{"compound": "hexagonal WSe2(0001)/tetragonal ThOTe(001) interface", "method": "r2SCAN+rVV10", "work of separation [J/m²]": 0.287, "shortest distance across [Å]": 3.82, "interface dipole [eV]": 0.0511}
{"compound": "tetragonal BaO2(001)/monoclinic Y2MoO6(100) interface", "method": "r2SCAN+rVV10 with HSE06 band edges", "valence offset (film less substrate) [eV]": 0.953, "conduction offset (film less substrate) [eV]": 1.48}
{"compound": "cubic Cr(100)/cubic LiBr(100)", "method": "r2SCAN+rVV10 with HSE06 band edges", "remark": "this method failed a lab check: a barrier's change between two metals on one substrate", "electron barrier [eV]": 1.81, "hole barrier [eV]": 4.32}
{"compound": "SiC(110) [F-43m]/tetragonal BaSe3(100) interface", "method": "r2SCAN+rVV10", "work of separation [J/m²]": 1.53, "shortest distance across [Å]": 2.00, "interface dipole [eV]": -0.700}